First-principles data

crystal	space group	system	functional	theoretical direct band gap [eV]	observed
silver aluminum chloride AgAlCl4	C2/m	two-dimensional (2D) nanosheet, N = 2 layers	HSE06@PBE	4.791	-
ordered Al0.25In0.75Se	P1	two-dimensional (2D) nanosheet, N = 2 layers	rVV10	1.477	-
(100)-oriented t-HfO2 surface	-	t_film = 7.2 Å	DFT-PBEsol	3.782	bulk HfO2 (phase not stated): smallest direct gap = 5.9 eV
LuNaSSe	I4_1md	-	DFT-PBE	1.973	-